Calculated properties

PET-MAD-S 1.6 (machine-learned potential) predicts that the trigonal La3In2Ge (10-10) surface [P-3m1] (18.6 Å thick film) has a γ_surf of 0.9 J/m².
HSE06 gives tetragonal MgAlFe2Ni4C2 [I4/mmm] (remark: doubtful: a missing or small moment may come from starting with too little spin, or none) a Voigt–Reuss–Hill shear modulus of 116.9 GPa and a Hill-averaged Young's modulus of 298.7 GPa.
PBEsol+U predicts that neutral interstitial Li in tetragonal K3CrO8 [I-42m] (24-site supercell) has a total spin magnetic moment of the cell of 2.999 μB and a max. atomic spin moment ms of 2.218 μB.
EV93 predicts that monoclinic MgCd3Zn2Te3Se3 [Cm] has a calculated E_gap of 1.4 eV.
rVV10 gives a sheet of Ti2SnPtSe8 [C2/m] (1 layer) an electron affinity χ of 5.4 eV.
HISS+SOC predicts that a (10-10) film of Sc3RhCu2 (about 8 Å thick ({211} on the underlying cubic axes)) has a near-Fermi-level density of states (DOS, window half-width ≈ 0.2 eV) of 0.609 states/eV per atom.
HSE06 gives the tetragonal Rb2TeBr4I2 (101) surface [I4/m] (12.7 Å thick film) a calculated minimum direct band gap of 2.677 eV.
r2SCAN+D3(BJ) predicts that P substituting for Se (site 5 of 5) in trigonal Ta2Pt2Se5Te3 [P3m1] (1 of 20 replaced) has an energy of substitution of 0.5 eV.